DFT results

DFT-HSE06 predicts that Sr on Ga's site in wurtzite GaN (space group P63mc) (charge 0, spin 1/2, about Cs symmetry, nucleus: Ga with 4 N at 1.92 to 1.98 Å, 1.98 Å from the atom with the most spin) has a quadrupole coupling eQVzz/h of ⁶⁹Ga of 26.9 MHz, a field-gradient asymmetry η of 0.41, a net spin on the atom (in its Voronoi cell) of -0.005 electrons, a net s spin on the atom (in its PAW sphere) of -0.004 electrons, a net p spin on the atom (in its PAW sphere) of -0.011 electrons and a net d spin on the atom (in its PAW sphere) of 0.008 electrons.